{"compound": "SrFeIO6", "space_group": "P312", "method": "r²SCAN", "net spin moment [μ_B/atom]": 0.00}
{"compound": "LaAuO2(SeO3)", "space_group": "P-1, no. 2", "method": "r2SCAN+rVV10", "net spin moment [μ_B/atom]": 0.00}
{"compound": "SrCrO2", "space_group": "P4/mmm", "method": "PBE0", "net spin moment [μ_B/atom]": 0.00}
{"compound": "silver beryllium chloride (Ag2BeCl4)", "space_group": "I-42m, no. 121", "method": "r2SCAN+rVV10", "net spin moment [μ_B/atom]": 0.00}